Computed values

Q: What does r2SCAN meta-GGA give for the Ga1 In2 P2 Sb1(010) surface (Cm) (8.4-Å-thick slab)?
A: The electron affinity is 3.8 eV.

Task: estimate the rVV10 result for a sheet of CrI3 (R-3) (1 layer).
Answer: electron affinity 4.6 eV

Q: What does HSE06 hybrid DFT give for the Br1 O2 Sr1 Tl1(010) surface (P2_1/m) (6.5-Å-thick slab)?
A: The electron affinity is 2.7 eV.

Task: estimate the DFT-LDA result for the Pb3 S3 Se2 Sn2(100) surface (I4mm) (8.4-Å-thick slab).
Answer: electron affinity 3.9 eV